Calculated properties

When the reaction O-H* + TiBr4 → O-TiBr3* + HBr on amorphous SiO₂ with a methylated surface, used as a model of SiOCH, having 2.8 Si-CH₃ and 1.4 OH per square nanometer (1.45 nm² cell, gas at 10 Pa) is calculated with transition-state theory on r²SCAN+rVV10 (remark: this method missed its lab check on sticking probabilities; one patch of a glass that a learned potential made; the slab may have a lower form), the kB T² d ln k/dT for the reaction from the adsorbed state at 250 °C is 0.39 eV, the log₁₀ of the Arrhenius prefactor for the surface reaction starting from the adsorbed state, in s⁻¹, at 250 °C is 12.9, the log10 k_fwd (k_fwd in s⁻¹, adsorbed reactant) at 250 °C is 9.1, the log10 of the backward rate constant (s⁻¹) at 250 °C is 7.1 and the lg of the reactive collision probability at the surface at 250 °C is -4.0.